Computed values

| Crystal | System | Method | Remark | Result |
|---|---|---|---|---|
| clean (110) face of TiO2 in the rutile structure | surface Ti atom (bonded to 5 O, and to N of the adsorbate; 0.7 Å below the adsorbate-free surface's top heavy atom) beside the adsorbed product of the step SiH3(NiPr2) → SiH3* + NiPr2*, adsorbate coverage of 0.87 per nm² | r2SCAN ΔSCF on r2SCAN+rVV10 geometries | its lab check passed, but had no case like this; the product may have lower forms; less sure for a transition metal in a compound | core-level Ti 2p3/2 binding-energy shift (relative to the substrate's own line) -0.62 eV; initial-state part of the Ti 2p3/2 shift (relative to the substrate's own line) -0.63 eV; final-state (screening) part of the Ti 2p3/2 shift (relative to the substrate's own line) 0.01 eV |
| clean C54 TiSi2(001) surface | surface Ti atom (bonded to H and 7 Si, and to Si of the adsorbate; level with the adsorbate-free surface's top heavy atom) beside intact adsorbed SiH2(NHtBu)2, adsorbate coverage of 0.64 per nm² | PBEsol ΔSCF on r2SCAN+rVV10 geometries | its lab check passed, but had no case like this; the thin slab distorts; the surface is metastable, as it has a lower form; at best metastable, as a reacted form is lower | core-level Ti 2p3/2 binding-energy shift (relative to the substrate's own line) 0.45 eV |